Simulation summary

With r²SCANh, we obtain for gallium sesquisulfide [Cm] a computed electronic band gap of 2.60 eV. In the lab, Ga2S3 (Cc) shows a band gap of 3.2 eV.
With HSE06@PBE, we obtain for NbHfCaNaO$_6$ [F$\bar{4}$3m] (with the lattice vectors of NaSrHfNbO$_6$) a computed electronic band gap of 4.41 eV.
Calculations on Nb3Fe2Au [P4/mmm] with HSE06 yield a computed electronic band gap of 0.00 eV.
Calculations on O2BrF [Cc] (at 1 GPa) with HSE06+D3 yield a computed electronic band gap of 4.40 eV.
Calculations on Ni3Au6Sn2Bi [P3m1] with HSE06 yield a computed electronic band gap of 0.00 eV.
Calculations on Ga$_2$GeSe$_5$ [Cmcm] with HSE06 yield a computed electronic band gap of 0.00 eV.
Calculations on CuAg$_8$ [P$\bar{3}$m1] with HSEsol yield a computed electronic band gap of 0.00 eV.
With rSCAN, we obtain for cyclohexaselenium (selenium) (at p = 3 GPa) a computed electronic band gap of 1.33 eV. When Se (rhombohedral (Se6 rings), R-3) at ambient pressure is measured, the band gap is 1.9 eV.
With SCAN, we obtain for Ag$_4$SiCO$_6$ [Pm] a computed electronic band gap of 0.32 eV.
With HSE06, we obtain for BiMg$_2$SbO$_6$ [R$\bar{3}$] a computed electronic band gap of 4.05 eV.
Calculations on Hf2Ir2Co2InAl [P-4m2] with PBEsol yield a computed electronic band gap of 0.00 eV.
Calculations on Li$_4$SrGe$_3$ [P4/mmm] with HSE12s+SOC yield a computed electronic band gap of 0.00 eV.
Calculations on CdBaCs$_2$As$_2$ [C2] with HSE06 yield a computed electronic band gap of 1.04 eV.
With evGW0@r²SCAN, we obtain for a sheet of ScGeBiTe4 a computed electronic band gap of 1.54 eV.
With AM05, we obtain for MoWS6 [P4mm] a computed electronic band gap of 0.00 eV.
Calculations on Ga$_3$Co$_4$Cr [P4/mmm] (at p = 16 GPa) with HISS yield a computed electronic band gap of 0.00 eV.
With WC, we obtain for a sheet of BiOI (+1.5% biaxial strain in its plane) a computed electronic band gap of 1.33 eV.
With M05-2X, we obtain for C$_7$H$_5$Br$_2$NO$_2$ [P$\bar{1}$] (+2% strain along the [010] axis, no transverse cell relaxation) a computed electronic band gap of 6.42 eV.
With DD-RSH-CAM, we obtain for C$_{20}$H$_{14}$N$_2$S$_6$ [P2$_1$/c] (at p = 1.5 GPa) a computed electronic band gap of 2.16 eV.
With DD-RSH-CAM, we obtain for C$_8$O$_4$S$_2$ [Pnnm] a computed electronic band gap of 3.56 eV.
Calculations on Al$_6$ScMg [P4/mmm] with LAK yield a computed electronic band gap of 0.00 eV.
With HSE06, we obtain for SnGe2C4Si [I-4] a computed electronic band gap of 2.38 eV.
With vdW-DF-cx, we obtain for PdSBr [C2/m] (-1.5% (001) biaxial strain) a computed electronic band gap of 0.45 eV.
Calculations on Cu$_3$Ni$_4$Co [P2/m] with LDA yield a computed electronic band gap of 0.00 eV.